Within GLLB-SC, SnSi5Ge6 [P-4m2] (+3.38% shear strain between [110] and [001]) is found to have a calculated smallest direct gap of 0.528 eV. Within vdW-DF2, Sc₂TaNbO₈ [P2] is found to have a calculated smallest direct gap of 3.601 eV.